| Compound | Case | Theory | Remark | Ligand uptake energy (negative = exothermic) [eV] |
|---|---|---|---|---|
| clean amorphous Al₂O₃ surface | reaction Al(OCH3)* + CH3OH(g) → Al(OCH3)2* + H* (on O) at a top Al atom (originally bonded to 3 O), periodic surface cell, 1.11 nm² in area | RPBE//r2SCAN+rVV10 | not checked against measurements; one patch of a glass that a learned potential made | -1.24 |
| bare wurtzite ZnO(10-10) | reaction ZnCl2(NH3)* + NH3(g) → ZnCl2(NH3)2* at a top Zn atom (originally bonded to 3 O), 1.34 nm² cell | RPBE//r2SCAN+rVV10 | not checked against measurements; a state may be metastable | -0.72 |
| (100) HfF₄ | reaction HfCl* + F* + SiCl4(g) → HfCl2* + SiFCl3(g) at a top Hf atom (originally bonded to 6 F), periodic surface cell, 1.52 nm² in area | ωB97M-V//r2SCAN+rVV10 | not checked against measurements; a state may be metastable | -0.21 |
| α-AlF₃(011̄2) at its fivefold-coordinated site | reaction AlBr* + F* + HBr(g) → AlBr2* + HF(g) at a top Al atom (originally bonded to 5 F), periodic surface cell, 1.92 nm² in area | rev-vdW-DF2//r2SCAN+rVV10 | not checked against measurements; a state may be metastable | 0.61 |